First-principles data

Ti3Co2Cu (P4/mmm), (110) surface, 4.2 Å film; SOGGA (remark: doubtful: it includes the strain energy of another functional's geometry); surface energy: 2.0 J/m2
Cd₄ZnS₅, (010) thin film, t_film ≈ 10 Å, surface ∥ parent {110}_cubic, outermost S → O; r²SCAN; calculated band gap: 1.3 eV
cubic FeCoNiAl (F4̄3m), neutral Al on the Ni site, 32-atom cell, μi = μi(pure element); r²SCAN; formation energy: 0.9 eV
In5Ga3P6As2 (Pm), neutral Ga-on-In antisite (site 2 of 5), 32-atom cell, from the pure elements; MS0 (remark: doubtful: it includes the strain energy of another functional's geometry); formation energy: -0.2 eV
monoclinic Zr₂In (C2/m); MACE-MPA-0 (machine-learned potential); bulk modulus: 96 GPa
monoclinic Sn₃Si₂CGe₄ (C2); r²SCAN; formation energy: 0.2 eV/atom
tetragonal Ti₃RhZn₂ (P4mm), Hg dopant on a Zn site (next to 1 Rh, 9 Ti and 4 Zn), on 1 of 8 sublattice sites; PET-OMat-S (machine-learned potential); substitution energy: 0.4 eV
hexagonal SrMgAl₄(101̄0) (P6/mmm), d_slab = 4.0 Å; r²SCAN; calculated band gap: 0.0 eV
monoclinic Sc₃In₃Ga₂N₈ (P2/m), neutral In monovacancy (site 2 of 2), simulation box of 32 atoms; N12 (remark: doubtful: the moment doesn't fit the electron count, so bands are partly filled on this k-mesh); net spin moment of the cell: 2.337 μB; largest spin moment on one atom: 0.230 μB
tetragonal Tl₂SeI₄(101) (I4/mmm), d_slab = 11.7 Å; TASK; ionization potential: 5.5 eV
orthorhombic Al₂InSb₃ (Cmc2₁); HSE; energy of mixing from InSb and AlSb in the P63mc structure: -0.054 meV/atom
tetragonal V₂MoAu (P4/nmm); HSE (remark: doubtful: it includes the strain energy of another functional's geometry); formation energy: -0.1 eV/atom